{"compound": "reaction CH3C(O)2CHC(CH2)O* + O* → CH3C(O)2CHC(CH)O* + OH* on the Mo(110) surface", "method": "RPBE//rev-vdW-DF2", "remark": "not checked against measurements", "energy change of the surface reaction, each species adsorbed on its own [eV]": 0.87}
{"compound": "gas-phase reaction AsH2(OiPr) → AsH + iPrOH", "method": "PBE0-D3(BJ)", "remark": "not checked against measurements; the products need a change of spin", "ΔH^‡(298 K), single step [kJ mol⁻¹]": 201.4, "ΔS^‡ for one step at 298 K, 1 bar [J/(mol K)]": 0}
{"compound": "an isolated pair of neutral Ne and Ge atoms", "system": "lowest electronic state found, classical scattering by the repulsive part of the potential, by centre-of-mass energy", "method": "scalar-relativistic ωB97M-V", "remark": "not checked against measurements", "σMT(E = 100 eV) [Å²]": 2.72, "σMT(E = 300 eV) [Å²]": 1.63, "σMT(E = 1000 eV) [Å²]": 0.767, "σMT(E = 3000 eV) [Å²]": 0.348}
{"compound": "exchange reaction SnCl2(g) + Zn(C2H5)2(g) → Sn(C2H5)Cl(g) + Zn(C2H5)Cl(g)", "method": "PBE0-D3(BJ)//ωB97X-D3(BJ)", "remark": "not checked against measurements", "enthalpy change of the reaction at 298 K [kJ mol⁻¹]": -8.1}
{"compound": "hcp Ru(0001) / D513 Cu2Al3(11-20) junction", "system": "from bottom to top, interface supercell of 11:2 surface cells, strain no more than 2%, close-packed rows 1° off those of the crystal before", "method": "r²SCAN", "remark": "this method missed its lab check; an idealized interface", "work of adhesion of Cu2Al3 on Ru [J/m²]": 3.81}
{"compound": "interstitial O in amorphous In-Ga-Zn oxide (In:Ga:Zn = 5:1:3)", "system": "at a site where it rests at charge 0 as a peroxide ion, with O bonded to Ga at 1.92 Å, In at 2.46 Å, In at 2.61 Å, and O bonded to Zn at 2.11 Å, In at 2.15 Å, Fermi level at the conduction band minimum, against ½O2", "method": "HISS", "remark": "a learned potential made the glass; not checked against measurements, and a related check on crystals missed; a single hole may be bound too weakly; one site in one model", "energy of formation for charge state -1 [eV]": -0.21}
{"compound": "gaseous MgCl(OiPr)", "system": "name: chloro(isopropoxo)magnesium", "method": "ωB97M-V//ωB97X-D3(BJ)", "remark": "not checked against measurements", "IP_vert [eV]": 9.64, "adiabatic ionization potential [eV]": 9.11, "VEA [eV]": 0.13, "AEA [eV]": 0.63, "VDE (anion) [eV]": 1.46}
{"compound": "lutetium-doped ZrO2, monoclinic P21/c polymorph, 6.25% cation-site substitution, 1.56% of O sites vacant as compensation", "system": "lattice-matched to the polar phase's (001) plane under +2% biaxial strain, own minimum-energy orientation, cation disorder from a single Zr30Lu2O63 SQS", "method": "r2SCAN+rVV10", "average QTAIM atomic charge of Lu [e]": 2.20, "average QTAIM atomic charge of Zr [e]": 2.68, "average QTAIM atomic charge of O [e]": -1.35}